{"formula": "Ti7GeO16", "sg": "Pc", "xc": "r²SCAN", "bulk modulus B [GPa]": 232}
{"formula": "TaRhTe₄ (001) surface", "sg": "No. 31", "xc": "r²SCAN+rVV10", "surface formation energy [J/m^2]": 0.20}